First-principles data

Lu$_3$AlO [Pm$\bar{3}$m] by OFR2 → DOS near E$_F$ (about ±0.4 eV) 0.610 states/eV per atom
antiperovskite La$_3$InN by HSE06 → DOS near E$_F$ (about ±0.4 eV) 0.353 states/eV per atom
Sr$_2$IrPtN$_2$ [Pmmm] by PBEsol → DOS near E$_F$ (about ±0.4 eV) 0.297 states/eV per atom
Pd$_{10}$CdIn [C2/m] by LDA (remark: doubtful) → DOS near E$_F$ (about ±0.4 eV) 0.968 states/eV per atom
MnZn$_4$ [Im$\bar{3}$m] by r²SCAN (remark: not the ground state) → DOS near E$_F$ (about ±0.4 eV) 0.586 states/eV per atom, largest normal-mode wavenumber at the simulation cell's Brillouin-zone center 302.9 cm⁻¹, largest local spin magnetic moment μ$_{spin}$ 3.434 μ_B
In$_3$Ga$_3$NAs$_5$ [Pmm2] by r²SCAN → DOS near E$_F$ (about ±0.4 eV) 0.044 states/eV per atom
CrRh [P4/mmm] by r²SCAN → DOS near E$_F$ (about ±0.4 eV) 0.966 states/eV per atom
Lu4PdPt3P4 [Fmm2] by HSE06 → DOS near E$_F$ (about ±0.4 eV) 0.286 states/eV per atom, energy of mixing ΔE$_{mix}$ (reference states: LuPtP and LuPdP, both in space group P$\bar{6}$m2) 0.601 meV atom⁻¹
Fe$_3$N$_2$ [I4/mmm], uniaxial strain ε = -0.75% along [100] by PBEsol+SOC (remark: not the ground state) → DOS near E$_F$ (about ±0.4 eV) 1.171 states/eV per atom, largest local spin magnetic moment μ$_{spin}$ 2.480 μ_B, maximum magnitude of the site-projected orbital moment 0.070 μ_B
Ba$_2$CaZn [Cmm2] by PBEsol (remark: doubtful: it relaxed to a cell whose proportions differ from the given one's by over 8%) → DOS near E$_F$ (about ±0.4 eV) 1.170 states/eV per atom, largest normal-mode wavenumber at the simulation cell's Brillouin-zone center 148.1 cm⁻¹
Ti$_3$MoN$_2$ [Imma] by PBEsol → DOS near E$_F$ (about ±0.4 eV) 0.646 states/eV per atom
ZrTa$_3$Si$_3$GeTe$_4$ [Cm] by r2SCAN+D3(BJ) → DOS near E$_F$ (about ±0.4 eV) 0.361 states/eV per atom, largest normal-mode wavenumber at the simulation cell's Brillouin-zone center 409.6 cm⁻¹, energy of mixing ΔE$_{mix}$ (reference states: ZrTa$_3$Si$_4$Te$_4$ and ZrTa$_3$Ge$_4$Te$_4$, both in space group I4mm) 1.874 meV atom⁻¹
ZrVC [I$\bar{4}$2d] by r2SCAN+SOC → DOS near E$_F$ (about ±0.4 eV) 0.587 states/eV per atom
Y$_2$ScRh$_3$Ni$_3$In$_3$ [Imm2], (010)-plane biaxial strain: +0.5% by r²SCAN → DOS near E$_F$ (about ±0.4 eV) 0.641 states/eV per atom, total energy per atom referenced to zero strain 0.536 meV atom⁻¹, average in-plane stress (tensile positive) 0.938 GPa
VMo$_2$AlC$_2$ [P6$_3$/mmc] by PBEsol → DOS near E$_F$ (about ±0.4 eV) 0.622 states/eV per atom, G$_{VRH}$ 141.1 GPa, Hill Young's modulus E$_H$ 354.1 GPa, elastic stiffness c11 435.1 GPa, elastic stiffness c12 138.8 GPa, elastic stiffness c13 152.9 GPa
Cu4Ni2Sn3Sb3 [R32], +3% biaxial strain in the (11-20) plane, other dimensions held by LDA → DOS near E$_F$ (about ±0.4 eV) 0.422 states/eV per atom, total energy per atom referenced to zero strain 22.45 meV atom⁻¹, average in-plane stress (tensile positive) 6.158 GPa